Cd<sub>5</sub>MgS<sub>2</sub>Se<sub>4</sub> (R3), substitutional phosphorus impurity at the selenium site (P<sub>Se</sub>) (next to 3 Cd and 1 Mg), 1 in 8 by DFT-PBEsol (remark: doubtful) → net spin moment of the cell 0.481 μB, largest spin moment on one atom 0.147 μB
ordered Hf<sub>0.6</sub>Zr<sub>0.4</sub>S<sub>1.6</sub>Te<sub>0.4</sub> (P-3m1), substitutional chlorine impurity at the sulfur site (Cl<sub>S</sub>) (site 1 of 4), 1 in 32 by HSE06+D3(BJ) → density of states within about 0.4 eV of the Fermi level 0.182 states/eV per atom
CoBa<sub>2</sub>B<sub>2</sub>O<sub>6</sub> (1 0 0) (C2/m), 12.5 Å film by DFT-PBEsol (remark: not the ground state) → surface energy 0.7 J/m²
ordered PbS<sub>0.75</sub>Se<sub>0.25</sub> (Cmmm), neutral interstitial oxygen atom (O<sub>i</sub>), 32-atom cell by r2SCAN+rVV10 → calculated widest gap near the Fermi level 0.524 eV, calculated gap between filled and empty levels 0.524 eV
RuB (P-6m2), Co substituting for Ru, 1 in 18 by DFT-PBEsol → density of states within about 0.4 eV of the Fermi level 0.325 states/eV per atom
AgPd<sub>2</sub>Sr<sub>2</sub> (1 0 0) (P4/mbm), 18.5 Å film by DFT (r2SCAN) → mean distance to the nearest neighbour 2.865 Å, distance between the film's outermost nuclei 18.16 Å, shortest distance between two atoms 2.665 Å
Na<sub>2</sub>CsAs (Pmmn), neutral cesium monovacancy (V<sub>Cs</sub>), 32-atom cell, from the pure elements by hybrid DFT (HSE06) (remark: doubtful: it includes the strain energy of another functional's geometry) → formation energy 1.8 eV
ordered CsTiTe<sub>0.5</sub>Se<sub>1.5</sub> (P1) by SevenNet-0 (machine-learned potential) → transverse speed of sound in a polycrystal 1.125 km/s, elastic Debye temperature 110.7 K
Pd2AuCuSn4 (P-3m1) by DFT-PBEsol (remark: without LO-TO splitting) → highest zone-center phonon frequency 221 cm⁻¹
ordered SrS<sub>0.8</sub>Se<sub>0.2</sub> (C2/m), substitutional arsenic impurity at the sulfur site (As<sub>S</sub>) (site 2 of 2), 1 in 12 by hybrid DFT (HSE06) (remark: doubtful: two programs disagree under PBEsol) → largest spin moment on one atom 0.622 μB
MgPt2In, (100) film, about 8 Å thick ({110} on the underlying tetragonal axes), with Al for the outermost In by hybrid DFT (HSE06) → calculated band gap 0.0 eV
ordered Ba<sub>0.8</sub>Sr<sub>0.2</sub>Zn (1 1 0) (P4/mmm), 5.6 Å film by DFT-PBEsol → surface energy 0.5 J/m²
CuAuBi2Te6 (Cm) by hybrid DFT (HSE06) → formation energy -0.1 eV per atom
ZnBeMgTe<sub>3</sub> (P3m1) by DFT (LDA) → hole mass (harmonic mean over directions) 0.269 m_e
magnesium dicarbide (MgC<sub>2</sub>) (P4<sub>2</sub>/mnm), (1 1 0)-oriented surface, 8.3 Å film by DFT (LDA) → ionization potential 6.5 eV
Ca2AgIn5 (I4/mmm), neutral In vacancy (next to 4 Ca and 8 In), 32-atom cell by DFT (r2SCAN) → mean outward shift of the defect site's first shell of neighbours -0.017 Å, largest shift of a host atom 0.127 Å
ordered Sr<sub>0.5</sub>Ca<sub>0.5</sub>NbO<sub>3</sub> (I-42m), substitutional bismuth impurity at the calcium site (Bi<sub>Ca</sub>), 1 in 4 by AM05 (remark: doubtful: it includes the strain energy of another functional's geometry) → substitution energy 5.6 eV
Pd2InF8 (C2/m), neutral H interstitial, 33-atom cell, from the pure elements by DFT-PBEsol → formation energy -0.8 eV
MgPt3 (Cmmm) by DFT (LDA) → bulk modulus 231 GPa
B19 PtV (0 0 1), 14.2 Å film by DFT (r2SCAN) → mean distance to the nearest neighbour 2.656 Å, distance between the film's outermost nuclei 12.48 Å, shortest distance between two atoms 2.639 Å
ZnCu<sub>2</sub>Au (1 0 0) (I-4m2), 9.4 Å film by DFT (r2SCAN) (remark: doubtful) → density of states within about 0.2 eV of the Fermi level 0.247 states/eV per atom
Ni<sub>12</sub>CoRh<sub>3</sub> (P4/mmm), substitutional platinum impurity at the nickel site (Pt<sub>Ni</sub>) (site 2 of 5), 8.33% Pt by PBEsol+DMFT → largest lasting moment of a d shell in the paramagnet 1.565 μB, largest instantaneous moment of a d shell 1.860 μB
Zn<sub>2</sub>Cu<sub>2</sub>PdTi<sub>2</sub> (10-11) (R-3m), 3.6 Å film by hybrid DFT (HSE06) (remark: doubtful) → work function 3.5 eV
VKCl<sub>6</sub> (1 1 0) (F-43m), 6.8 Å film by hybrid DFT (HSE06) → surface energy 0.0 J/m²
ordered GeS<sub>0.375</sub>Se<sub>0.625</sub> (P1), neutral germanium monovacancy (V<sub>Ge</sub>) (site 6 of 6), 32-atom cell by B1WC → calculated gap between filled and empty levels 0.000 eV, net spin moment of the cell 0.000 μB, largest spin moment on one atom 0.000 μB
La4AgAu3Si4 (Imm2) by DFT (r2SCAN) → bulk modulus 91 GPa
Sr2SnSb2 (P4/mbm), neutral Sn vacancy, 30-atom cell by DFT (r2SCAN) → density of states within about 0.4 eV of the Fermi level 0.406 states/eV per atom
Ba6Se3S2 (C2) by B3LYP (remark: doubtful: it includes the strain energy of another functional's geometry) → energy of mixing from Ba6S5 and Ba6Se5 in the C2/m structure 4.563 meV/atom
HfSe2 (Pca21) by SevenNet-l3i5+D3(BJ) (machine-learned potential) → volume 22 Å³ per atom
CoNi2Se4 (C2/m), (010) surface, 9.0 Å film by hybrid DFT (HSE06) → density of states within about 0.2 eV of the Fermi level 0.247 states/eV per atom
Sn<sub>2</sub>Ag<sub>4</sub>Ba<sub>3</sub> (C2/m) by DFT (r2SCAN) → volume 32 Å³ per atom
GeHfO3 (R3m), Ag substituting for Ge, 1 in 7 by DD-RSH-CAM → calculated widest gap near the Fermi level 4.143 eV, calculated gap between filled and empty levels 0.000 eV, net spin moment of the cell 1 μB, largest spin moment on one atom 0.068 μB